Computed values

We ran PBEsol on monoclinic In2GeSiO7 (#8) (under uniaxial strain of +2% in the [010] direction, other dimensions fixed) and found that its avg. NN distance rNN is 1.772 angstrom, its smallest first-neighbour distance of silicon is 1.615 angstrom and its longest center-to-vertex distance in the Si coordination polyhedron is 1.664 angstrom. We ran LDA on trigonal InGaAlAs3 (#156) and found that its V/N is 24.0 Å3/atom.